Computed values

Task: estimate the RPBE result for a (010)-oriented CrB-type YGe surface.
Answer: ΔE_H (RPBE) -0.35 eV

Task: estimate the r²SCAN result for Zn$_2$Zr$_4$S [Fd$\bar{3}$m, #227].
Answer: ρ 6.39 g cm⁻³, energy relative to competing phases 33 meV atom⁻¹, cohesive energy (E$_{coh}$) 4.79 eV/atom and density of states at the Fermi level 0.72 per eV per atom

Q: What does r²SCAN give for Ti2GaAl [P4/mmm]?
A: The compression modulus is 125 GPa.

Q: What does a search for surface states (r²SCAN) give for CdCu$_2$GeTe$_3$Se [Cm, #8] (remark: a narrow gap among heavy atoms, without spin-orbit coupling)?
A: The semilocal-DFT surface bandgap is 0.12 eV.

Q: What does HSE06 give for Y6Pd2C [C2/m] (remark: the magnetic order is undecided)?
A: The magnetic moment per atom is 0.1 μB per atom.

Q: What does PBEsol give for a (103)-oriented Th$_5$AsS$_4$ surface [Immm, #71]?
A: The electron work function is 2.8 eV.

Q: What does optB86b-vdW give for CuBa$_4$ [C2/m, #12]?
A: The ρ is 4.32 g cm⁻³, the energy relative to competing phases is 32 meV atom⁻¹ and the density of states at the Fermi level is 1.28 per eV per atom.

Q: What does PBEsol give for SnGa$_8$Pd$_{16}$Zr$_7$ [Fm$\bar{3}$m, #225]?
A: The ρ is 9.70 g cm⁻³, the energy relative to competing phases is 88 meV atom⁻¹ and the density of states at the Fermi level is 0.63 per eV per atom.

Q: What does r²SCAN give for Ga$_3$BaLi$_2$ [Cmcm, #63]?
A: The magnetic moment per atom is 0.0 μB per atom.

Q: What does r²SCAN+rVV10 give for InY$_4$N$_3$ [P6$_3$/mmc, #194]?
A: The shear modulus μ is 82 GPa and the E-modulus is 200 GPa.

Task: estimate the r²SCAN result for the (112) surface of TaIr2Zn [I4/mmm] (remark: on (112), C next to Ta, H to Ir).
Answer: r2SCAN energy of CH$_4$ fragments coadsorbed on neighboring sites -0.16 eV

Task: estimate the r²SCAN+rVV10 result for GdK$_3$I$_6$ [P2$_1$/c, #14].
Answer: mean atomic volume 43 Å³ per atom

Task: estimate the DD-RSH-CAM result for β-V$_2$Mg$_2$O$_7$.
Answer: theoretical E$_g$^dir − E$_g$ (DD-RSH-CAM) 0.02 eV

Task: estimate the HSE06, as a correction to r²SCAN+rVV10 result for a (110)-oriented Ga$_2$ZnGeN$_4$ surface [Pmn2$_1$, #31] (against: water).
Answer: HSE06 ionization potential 6.48 eV and HSE06 electron affinity 3.25 eV

Task: estimate the r²SCAN+D4 result for Ag(NO3)2 [C2/c].
Answer: mean atomic volume 14 Å³ per atom

Q: What does r²SCAN give for a (001)-oriented HgAg$_2$SiSe$_4$ surface [I$\bar{4}$2m, #121]?
A: The surface formation energy is 0.2 J/m2.

Q: What does HSE06 give for SbB$_3$O$_6$ [C2, #5]?
A: The mean atomic volume is 11 Å³ per atom.

Task: estimate the r²SCAN result for a (012)-oriented Pt$_3$NiSi$_4$ surface [P2$_1$/m, #11] (no spin).
Answer: surface formation energy 1.3 J/m2

Task: estimate the r²SCAN+rVV10 result for YB$_2$C$_2$ [P4/mbm, #127].
Answer: ρ 4.41 g cm⁻³, energy relative to competing phases -50 meV atom⁻¹, cohesive energy (E$_{coh}$) 7.03 eV/atom and density of states at the Fermi level 0.18 per eV per atom

Task: estimate the r²SCAN+rVV10 result for a (100)-oriented GaK$_3$Te$_3$ surface [P2$_1$/c, #14].
Answer: ionization potential 4.2 eV

Task: estimate the r²SCAN result for HgMg$_4$S$_5$ [Cmc2$_1$, #36].
Answer: effective mass of electrons 0.36 m0

Q: What does r²SCAN give for BaB$_6$ [Pm$\bar{3}$m, #221]?
A: The formation energy per atom is -0.5 eV/atom.
In the lab, it shows a formation enthalpy of -79.6 kcal/mol (298 K).

Task: estimate the r²SCAN result for the (131) surface of Sc6SiSe5 [C2/m].
Answer: E$_{ad}$ (intact H$_2$, r2SCAN) -0.22 eV

Q: What does the study of adsorption in the RPA (on RPBE's orbitals and r²SCAN+rVV10's structures) give for the (111) surface of Li2PdBr4 [Cmce] (sites: 1)?
A: The CO adsorption energy (RPA) is -0.25 eV.